DFT results

Within r2SCAN+rVV10, the reaction GaCH3(g) → GaCH3* (adsorption of a growth species) on clean Si(001)-2×1, with its top layer of As (lateral cell size 2.36 nm²) (remark: a bond of the slab itself opens) is found to have a shortest bond from the adsorbed Ga to the surface's As of 2.43 Å, a Hirshfeld charge of the adsorbed Ga atom of 0.29 e and a Hirshfeld charge of the adsorbed C atom of -0.23 e.